First-principles data

Crystal, Symmetry, Case, Functional, Remark, Surface energy per unit area [J m-2], measured
NbAl12(001) surface, "Im-3, cubic", 7.6 Å thick film, LDA, doubtful: it includes the strain energy of another functional's geometry, 1.27, -
BaGe5(110) surface, "Imma, orthorhombic", 8.4 Å thick film, WC, doubtful: it includes the strain energy of another functional's geometry, 0.70, -
MgCuAl2(001) surface, "Cmcm, orthorhombic", 10.7 Å thick film, r²SCAN, doubtful: it includes the strain energy of another functional's geometry, 1.55, -
PtNiGe2, Pmn21, "(100) surface, 3.7 Å film", PBE, -, 0.89, -
Hg2Zn3S4Se, Imm2, "(010) surface, 7.9 Å film", PET-OMAD-S (machine-learned potential), -, 0.34, -
CrSi(001) surface, "P213, cubic", 4.5 Å thick film, WC, doubtful: it includes the strain energy of another functional's geometry, 2.20, -
hcp La(0001) surface, "P63/mmc, hexagonal", 15.2 Å thick film, r2SCAN+D3(BJ), doubtful: it includes the strain energy of another functional's geometry, 0.94, -
TaWMo2Si8(010) surface, "Cmm2, orthorhombic", 11.8 Å thick film, PET-OMat-S (machine-learned potential), -, 2.09, -
CoNiGeSi(100) surface, "P21, monoclinic", 4.6 Å thick film, WC, doubtful: it includes the strain energy of another functional's geometry, 1.34, -
rutile TiO2(100) surface, "P42/mnm, tetragonal", 7.0 Å thick film, MACE-MPA-0+D3(BJ) (machine-learned potential), -, 1.09, "TiO2 (rutile, P42/mnm): mean surface energy 2.2 J/m² (calorimetry)"
4H-Cu(0001) surface, -, 14.5 Å thick film, PBEsol, -, 1.59, Cu (Fm-3m): mean surface energy 1.75 J/m² (in ultra high vacuum or helium)
fcc Ti(110) surface, -, 5.7 Å thick film, PET-OMat-S (machine-learned potential), -, 1.77, "Ti (phase not stated): mean surface energy 1.69 J/m² (solid-vapor, at the melting point)"
Mg3ZnO4, R-3m, "(11-20) surface, 7.6 Å film", PBE, -, 1.95, -
TiSi3C4(11-20) surface, "P3m1, trigonal", 7.8 Å thick film, r²SCAN, -, 2.39, -
ScVGe2Si2(010) surface, "Amm2, orthorhombic", 5.4 Å thick film, MACE-MPA-0 (machine-learned potential), -, 1.34, -
Co2Cu2Al(110) surface, "Imm2, orthorhombic", 6.2 Å thick film, rVV10, doubtful: it includes the strain energy of another functional's geometry, 1.63, -